Compound; Space group; System; Functional; Remark; Result
MoW2O9; Cmmm, #65; -1.5% [010] uniaxial strain; PBEsol; -; "E_strain 3.999 meV/atom; uniaxial stress (tension positive) -5.391 GPa"
2H-carborundum; P63mc, #186; +1% axial strain along [0001] at fixed cross-section; Vashishta (force field); -; "E_strain 1.179 meV/atom; uniaxial stress (tension positive) 3.720 GPa"
m-hafnium(IV) oxide; -; biaxial ε_∥ = +0.5%, (010) plane; PET-OMAD-S (machine-learned potential); -; "E_strain 0.460 meV/atom; average in-plane normal stress (+ tensile, − compressive) 1.305 GPa"
antiperovskite SnSr3O; Pm-3m, #221; -3% [110] uniaxial strain; PET-MAD-S 1.6 (machine-learned potential); -; "E_strain 7.273 meV/atom; uniaxial stress (tension positive) -2.889 GPa"
VMg4N4; P-43m, #215; biaxial ε_∥ = +2.4%, (110) plane; PET-OMat-S (machine-learned potential); -; "E_strain 10.93 meV/atom; average in-plane normal stress (+ tensile, − compressive) 5.743 GPa"
Co2Rh2Ru2TiTa; Pmmm, #47; biaxial ε_∥ = +1.2%, (001) plane; PET-OMAD-S (machine-learned potential); -; "E_strain 4.478 meV/atom; average in-plane normal stress (+ tensile, − compressive) 4.457 GPa"
Co3Mn; Pm-3m; +1% biaxial strain in the (001) plane; MACE-MPA-0 (machine-learned potential); -; "E_strain 1.069 meV/atom; average in-plane normal stress (+ tensile, − compressive) 1.472 GPa"
ordered Mg0.5Zn0.5O; P3m1, #156; biaxial ε_∥ = +2%, (0001) plane; PBE; -; "E_strain 5.721 meV/atom; average in-plane normal stress (+ tensile, − compressive) 3.688 GPa"
ordered CoGe0.25Si0.75; R3, #146; +2% axial strain along [11-20] at fixed cross-section; MACE-MPA-0+D3(BJ) (machine-learned potential); -; "E_strain 5.740 meV/atom; uniaxial stress (tension positive) 8.217 GPa"
Ba2PCl; R-3m; +1.5% biaxial strain in the (10-10) plane; PBEsol; -; "E_strain 2.305 meV/atom; average in-plane normal stress (+ tensile, − compressive) 0.770 GPa"
IrGe; Pnma, #62; biaxial ε_∥ = +1%, (001) plane; PET-OMat-S (machine-learned potential); -; "E_strain 2.681 meV/atom; average in-plane normal stress (+ tensile, − compressive) 2.652 GPa"
PdPtNi6; P4/mmm; +1.12% shear strain between [001] and [110]; PET-OMat-S (machine-learned potential); -; "E_strain 0.533 meV/atom; shear stress τ 1.266 GPa"
Ti3SrBa2O9; Cmmm, #65; biaxial ε_∥ = -3%, (001) plane; SevenNet-l3i5 (machine-learned potential); -; "E_strain 24.22 meV/atom; average in-plane normal stress (+ tensile, − compressive) -10.65 GPa"
cubic diamond (carbon); -; biaxial ε_∥ = +3.6%, (001) plane; SCC-DFTB (tight binding); -; "E_strain 54.17 meV/atom; average in-plane normal stress (+ tensile, − compressive) 40.01 GPa"
ordered Y5Ge1.5Si1.5; P-62m, #189; -2.25% [0001] uniaxial strain; PBE; -; "E_strain 4.571 meV/atom; uniaxial stress (tension positive) -2.599 GPa"
N-phase sodium metaniobate; -; -0.75% [0001] uniaxial strain; vdW-DF2; -; "E_strain 1.011 meV/atom; uniaxial stress (tension positive) -1.044 GPa"
Na6ZnSn2; C2/m; -1.6% biaxial strain in the (010) plane; r²SCAN; -; "E_strain 2.389 meV/atom; average in-plane normal stress (+ tensile, − compressive) -0.684 GPa"
strontium hydride fluoride; F-43m, #216; biaxial ε_∥ = -1.5%, (001) plane; PET-OMAD-S+D3(BJ) (machine-learned potential); -; "E_strain 2.265 meV/atom; average in-plane normal stress (+ tensile, − compressive) -1.557 GPa"
NbZrHf2O8; Pmm2, #25; -1.2% [001] uniaxial strain; PBEsol; -; "E_strain 1.738 meV/atom; uniaxial stress (tension positive) -3.974 GPa"
hexagonal close-packed elemental ruthenium; -; biaxial ε_∥ = -2.4%, (11-20) plane; MACE-MPA-0 (machine-learned potential); -; "E_strain 39.26 meV/atom; average in-plane normal stress (+ tensile, − compressive) -19.33 GPa"
ZrTiN2; R-3m; +1.6% biaxial strain in the (0001) plane, other dimensions held; PET-MAD-S 1.6 (machine-learned potential); -; "E_strain 8.775 meV/atom; average in-plane normal stress (+ tensile, − compressive) 7.841 GPa"
ordered InGa0.5Al0.5O3; Cm, #8; biaxial ε_∥ = +2%, (001) plane; MACE-MPA-0 (machine-learned potential); -; "E_strain 5.945 meV/atom; average in-plane normal stress (+ tensile, − compressive) 3.914 GPa"
WZrTe8; P422, #89; ε_biax = +3.6% in the (001) plane, all other strains zero; PBEsol; -; "E_strain 21.14 meV/atom; average in-plane normal stress (+ tensile, − compressive) 2.972 GPa"
GeBi2Sb2Se7; P3m1, #156; ε_biax = +1% in the (0001) plane, all other strains zero; LDA; -; "E_strain 2.037 meV/atom; average in-plane normal stress (+ tensile, − compressive) 1.264 GPa"
GaAlO3; Cm; +0.75% biaxial strain in the (001) plane; MACE-MPA-0 (machine-learned potential); -; "E_strain 1.275 meV/atom; average in-plane normal stress (+ tensile, − compressive) 2.636 GPa"
Nb2YLaO8; P2, #3; biaxial ε_∥ = +0.75%, (100) plane; PET-OMat-S (machine-learned potential); -; "E_strain 1.023 meV/atom; average in-plane normal stress (+ tensile, − compressive) 1.634 GPa"
ZnPtSeTe; P4/mmm, #123; -2.4% [110] uniaxial strain; PBEsol; doubtful; E_strain 7.727 meV/atom
Ga5AlP3As3; Pmm2; +2% uniaxial strain along [001]; PET-OMat-S (machine-learned potential); -; "E_strain 2.249 meV/atom; uniaxial stress (tension positive) 1.649 GPa"
ordered Sn0.0625Si0.25Ge0.6875; Pm, #6; ε_biax = +2% in the (010) plane, all other strains zero; GFN1-xTB (tight binding); -; "E_strain 9.537 meV/atom; average in-plane normal stress (+ tensile, − compressive) 2.993 GPa"
AgIn; P4/mmm; +3.6% biaxial strain in the (001) plane, other dimensions held; PET-OMat-S (machine-learned potential); -; "E_strain 18.34 meV/atom; average in-plane normal stress (+ tensile, − compressive) 3.193 GPa"
Pb2SSe; -; sheet, +2% uniaxial strain in its plane, at right angles to a shortest lattice vector; PET-OMat-S (machine-learned potential); -; "E_strain 1.227 meV/atom; uniaxial stress (tension positive) 0.402 N/m"
ordered Ge0.5Si0.5O2; P21/c, #14; +1% [001] uniaxial strain; PET-OMAD-S+D3(BJ) (machine-learned potential); -; "E_strain 0.831 meV/atom; uniaxial stress (tension positive) 3.170 GPa"